Calculated properties

We ran r2SCAN+rVV10 on the reaction RuCpEt(CO)2 → C9H9O2Ru* + H* (by C-H scission; RuCpEt(CO)2 = dicarbonyl(cyclopentadienyl)(ethyl)ruthenium) at a full inhibitor layer of acetylacetone (enol) (bound by Hacac → C5H7O2* + ½ H2; 2.5 per nm²), less one molecule per cell, on bare Ru(0001) surface (cell footprint 1.57 nm²) and found that its Bader charge on the reacting Ru atom in the transition state is 0.07 e, its Bader charge on the reacting C atom in the transition state is -0.26 e and its Bader charge on the reacting H atom in the transition state is 0.02 e.